DFT results

orthorhombic La$_3$InTe$_2$ (Cmcm) by r2SCAN+rVV10 -> formation energy -1.44 eV/atom
hexagonal Ta$_4$CN$_3$ (P6$_3$/mmc) by r²SCAN -> bulk modulus 346 GPa
orthorhombic YPtAu$_2$(100) surface (Pmmn) by r²SCAN -> work function 4.18 eV
Rh2O3 (R-3c), (10-14) surface by r²SCAN -> surface energy 1.94 J/m2
orthorhombic Y$_5$GaS$_4$ (Cmcm) by PBEsol -> bulk modulus 97 GPa
L12 Ni$_3$Pd by r²SCAN -> volume 11.7 Å³/atom
triclinic NiHf$_{15}$O$_{32}$ (P1) by G0W0@r2SCAN, before the exciton -> computed band gap by G0W0, before the exciton 2.74 eV
rhombohedral Lu$_3$Bi$_{13}$O$_{24}$ (R3) by HSE06 -> computed band gap 3.43 eV